Calculated properties

B3 (zinc blende) AlN containing 6.25 at.% substitutional Zn (cation-site basis) and 2.08% compensating V_N (N-site basis), fully relaxed, single Al45Zn3N47 SQS by r2SCAN+rVV10 (remark: not checked against measurements) -> lattice constant a 4.386 Å